First-principles data

r²SCAN-D4/SMD//B3LYP-D4 gives the aqueous cleavage of the Ge-S bond of Ge(OH)3-SGeH3 (a cluster model of sulfur-passivated germanium) by HF (3 extra explicit H2O, [etchant] = 1 M, associative pathway) (remark: this method missed its lab check) a ΔG of the reactant complex vs. separated reactants (25 °C) of 13.7 kJ/mol, a relative Gibbs energy of TS1 (Ge-F bond forming and H transfer, 25 °C, separated reactants taken as zero) of 38.3 kJ/mol, a G_rel of the 1st intermediate (adduct, T = 25 °C, referenced to separated reactants) of 16.1 kJ/mol, a free energy of the hydrogen-transfer transition state TS2 with respect to the isolated reactants at 25 °C of 55.0 kJ/mol and a free energy of intermediate 2 (an adduct) with respect to the isolated reactants at 25 °C of 54.5 kJ/mol. r2SCAN meta-GGA gives an O atom (bonded to 1 Ga and 2 Zn; 3.25 Å from the defect) at an O vacancy with one H 2.8 Å away (charge -1; as H on metal; the missing O was bonded to 2 Ga and 1 Zn; the metals nearest to the vacant site are Ga at 1.5 Å, Ga at 1.5 Å, Zn at 2.6 Å, Ga at 3.5 Å and Zn at 3.5 Å) in amorphous ternary oxide containing gallium and zinc in a mole ratio of 2 to 1 (remark: not checked against measurements; a learned potential made the glass; metals trap two of the electrons; without the cell's charged background, about 0.2 eV higher per unit of positive charge; with the core hole its sign may differ) an O 1s binding energy shift in the initial-state approximation, relative to the O mean in the pristine film of -0.47 eV and an initial-state O 1s core-level shift (CLS) from the same atom's binding energy in the pristine structure of 0.31 eV. r2SCAN meta-GGA gives a Zn atom (bonded to 4 O; to 5 O without the defect; 2.47 Å from the defect) at an O vacancy holding one H (charge +1; as H on metal; the missing O was bonded to 3 In and 1 Zn; nearest metals In at 2.2 Å, In at 2.5 Å, Zn at 2.5 Å, In at 2.5 Å and In at 3.0 Å) in amorphous InGaZnO_x (In/Ga/Zn molar ratio 1/3/6) (remark: such values missed their lab check; a learned potential made the glass) a ⁶⁷Zn C_Q of 21.1 MHz and an asymmetry ηQ of the quadrupole coupling tensor of 0.69. r2SCAN meta-GGA gives an O atom (bonded to 1 In, 1 Ga and 1 Zn; 3.09 Å from the defect) at an O vacancy (charge +2; the missing O was bonded to 2 In and 1 Ga; nearest metals Ga at 2.4 Å, In at 2.4 Å, In at 2.4 Å, Zn at 3.0 Å and In at 3.6 Å) in amorphous InGaZnO_x (In/Ga/Zn molar ratio 1/2/1) (remark: such values missed their lab check; a learned potential made the glass) a NQCC C_Q for ¹⁷O of 5.67 MHz and an asymmetry ηQ of the quadrupole coupling tensor of 0.20.